First-principles data

| crystal | case | method | remark | result |
|---|---|---|---|---|
| TS of WF6(g) + Si(OH)(NH2)3(g) → W(OSi(NH2)3)F5(g) + HF(g) | singlet path; second reactant: a molecular model of a silanol on nitride; surface modeled: silicon nitride | ωB97X-D3(BJ) | - | r_W–F (breaking bond) 2.24 Å; Mayer bond order of the breaking W–F bond 0.45; r_H–O (breaking bond) 1.28 Å; Mayer bond order of the breaking H–O bond 0.33; length of the forming W–O bond 1.97 Å; Mayer bond order between the bond-forming W and O atoms 0.90 |
| reaction MoH(NH3)Cp2* → MoHCp2* + NH3* on Mo/N-terminated β-Mo2N(001) | - | rev-vdW-DF2 | this method missed its lab check | barrier height from the adsorbed reactant to the transition state 0.61 eV |
| anatase TiO2 | Y_Ti defect, charge +1, spin 1, about D2d symmetry, nucleus: Y with 6 O at 2.14 to 2.33 Å, part of the defect, 2.33 Å from the atom with the most spin | HSE06 | a lower, rearranged state exists; the isotropic part lacks core polarization | ⁸⁹Y principal hyperfine coupling constant (smallest in magnitude) 4.75 MHz; intermediate-magnitude principal component of A(⁸⁹Y) 4.75 MHz; ⁸⁹Y principal hyperfine coupling constant (largest in magnitude) 5.77 MHz |
| OH-terminated m-HfO2(-111) (terminal OH: 2.3 nm⁻², bridging OH: 2.3 nm⁻²) | surface Hf atom (bonded to 6 O, and to O of the adsorbate; 1.8 Å below the adsorbate-free surface's top heavy atom) beside the adsorbed product of the step O-H* + O-Hf(OMe)3* → (O)2Hf(OMe)2* + MeOH (earlier: Hf(OMe)4 monomer binds at O-H and loses OMe as MeOH), coverage 0.76 per nm² | r2SCAN ΔSCF on r2SCAN+rVV10 geometries | its lab check passed, but had no case like this; its calibration, in a metal, may not carry over; the product may have lower forms; less sure for a transition metal in a compound | Hf 4f7/2 binding energy (referenced to the vacuum level of the adsorbate-free surface, calibrated to one measured line) 21.40 eV |